When Ba₂MgTeO₆ (No. 225) is calculated with r2SCAN, the peak center of the strongest Raman line is 717 cm⁻¹, the strongest Raman peak area as % of total spectral area is 67, the scattering efficiency of the strongest Raman line is 270 ×10⁻⁹ per cm per sr, the summed Raman efficiency ΣS_i (all peaks) is 410 ×10⁻⁹ per cm per sr and the average electronic contribution to the dielectric constant is 3.75.
We ran r²SCAN+rVV10 and r²SCAN on In₂TeS₄ (No. 87) and found that its peak center of the strongest Raman line is 217 cm⁻¹, its strongest Raman peak area as % of total spectral area is 43, its scattering efficiency of the strongest Raman line is 3500 ×10⁻⁹ per cm per sr, its summed Raman efficiency ΣS_i (all peaks) is 8100 ×10⁻⁹ per cm per sr and its average electronic contribution to the dielectric constant is 7.31.
When defect chalcopyrite ZnGa₂Te₄ is calculated with r²SCAN+rVV10 and r²SCAN, the peak center of the strongest Raman line is 107 cm⁻¹, the strongest Raman peak area as % of total spectral area is 52, the scattering efficiency of the strongest Raman line is 10000 ×10⁻⁹ per cm per sr, the summed Raman efficiency ΣS_i (all peaks) is 19000 ×10⁻⁹ per cm per sr and the average electronic contribution to the dielectric constant is 9.07.
We ran r2SCAN on double perovskite Cs₂NaScF₆ and found that its peak center of the strongest Raman line is 233 cm⁻¹, its strongest Raman peak area as % of total spectral area is 43, its scattering efficiency of the strongest Raman line is 19 ×10⁻⁹ per cm per sr, its summed Raman efficiency ΣS_i (all peaks) is 44 ×10⁻⁹ per cm per sr and its average electronic contribution to the dielectric constant is 2.29.